{"formula": "SiMe3(NHSiMe3) adsorbed on amorphous SiO2 with 4.1 Si-CH3 per nm²", "case": "coverage 0.69 per nm², intact", "xc": "HSE06-D3//r2SCAN+rVV10", "remark": "not checked against measurements; one small patch, and a learned potential made the glass", "adsorption energy E_ads (negative = exothermic) [eV]": -0.80}